Q: What does MACE-MPA-0 (machine-learned potential) give for ordered Ta₀.₅Nb₀.₅C in P4/mmm, tetragonal?
A: The E_f is -0.59 eV/atom.